DFT results

r2SCAN run on rock-salt ZrSe(211) surface (remark: perhaps lowered by a distortion) finished: surface energy per unit area = 0.20 J m-2